According to r2SCAN, platinum has a D(E) averaged from about 0.2 eV below to about 0.2 eV above E_F of 1.738 states/eV per atom, a mean Fermi speed of 4.386 10⁵ m/s, a G_H of 51.74 GPa, an E_VRH of 146.0 GPa, an elastic stiffness c11 of 331.0 GPa and an elastic stiffness c12 of 243.2 GPa. Experiment gives Pt (Fm-3m) a shear modulus of 60.9 GPa (fcc), a Young's modulus of 170 GPa (fcc, 293 K), a C11 of 346.7 GPa (single crystal, 300 K) and a C12 of 251 GPa (cubic, single crystal, 298 K).
At the LAK level, the Mn-Fe-Ni compound MnFeNi6 (space group P4/mmm) shows a D(E) averaged from about 0.2 eV below to about 0.2 eV above E_F of 0.356 states/eV per atom, a spin polarization near the Fermi level of -17.71 % and a maximum spin magnetic moment on a single atom of 3.709 μB.
According to PBEsol+D3(BJ), InGaAl2Se6 (indium gallium aluminum selenide) (space group P-3m1) (+3% biaxial strain in the (10-10) plane) has a D(E) averaged from about 0.2 eV below to about 0.2 eV above E_F of 0.363 states/eV per atom.
At the r2SCAN level, the Pt-Pd-Sn compound PtPdSn2 (space group P-3m1) shows a D(E) averaged from about 0.2 eV below to about 0.2 eV above E_F of 0.408 states/eV per atom and a mean Fermi speed of 9.067 10⁵ m/s.
According to LDA, 1T-platinum ditelluride has a D(E) averaged from about 0.2 eV below to about 0.2 eV above E_F of 0.428 states/eV per atom.
According to PBEsol, Hf2ZrTi2N5 (hafnium zirconium titanium nitride) (space group I4/mmm) (+0.75% biaxial strain in the (001) plane) has a D(E) averaged from about 0.2 eV below to about 0.2 eV above E_F of 0.404 states/eV per atom, a strain energy E_s of 2.397 meV per atom and an average in-plane stress (tensile positive) of 4.870 GPa.
According to PBEsol, CrWN2 (chromium tungsten nitride) (space group Imm2) has a D(E) averaged from about 0.2 eV below to about 0.2 eV above E_F of 0.589 states/eV per atom, a mean Fermi speed of 2.753 10⁵ m/s, a spin polarization near the Fermi level of 27.04 % and a maximum spin magnetic moment on a single atom of 1.319 μB.
At the vdW-DF-cx level, Nb2SSe3 (space group P3m1) shows a D(E) averaged from about 0.2 eV below to about 0.2 eV above E_F of 0.933 states/eV per atom.
According to r2SCAN, MnFeAs (manganese iron arsenide) (space group P-62m) (remark: doubtful) has a D(E) averaged from about 0.2 eV below to about 0.2 eV above E_F of 0.378 states/eV per atom and a spin polarization near the Fermi level of 40.82 %.
At the PBE+rVV10L level, MoPBr (space group P-6m2) shows a D(E) averaged from about 0.2 eV below to about 0.2 eV above E_F of 0.885 states/eV per atom.
At the r2SCAN+rVV10 level, Al4Se3Te3 (space group P2/m) shows a D(E) averaged from about 0.2 eV below to about 0.2 eV above E_F of 0.107 states/eV per atom.
At the PBEsol level, Ni6TlAlN2 (space group P4/mmm) shows a D(E) averaged from about 0.2 eV below to about 0.2 eV above E_F of 0.552 states/eV per atom.
According to PBE, cubic monostrontium ruthenate (remark: not the ground state) has a D(E) averaged from about 0.2 eV below to about 0.2 eV above E_F of 0.408 states/eV per atom, a spin polarization near the Fermi level of -9.09 % and a relative total energy (C2/m phase taken as zero) of 8.17 meV per atom.
According to PBEsol, Hf2VSe6 (hafnium vanadium selenide) (space group P-3m1) (remark: doubtful) has a D(E) averaged from about 0.2 eV below to about 0.2 eV above E_F of 0.503 states/eV per atom.
According to PBE, iridium (at 12 GPa) has a D(E) averaged from about 0.2 eV below to about 0.2 eV above E_F of 0.890 states/eV per atom and a mean Fermi speed of 8.092 10⁵ m/s.
According to vdW-DF, NbWSe3Te (space group P3m1) (-2% biaxial strain in the (0001) plane) has a D(E) averaged from about 0.2 eV below to about 0.2 eV above E_F of 0.513 states/eV per atom.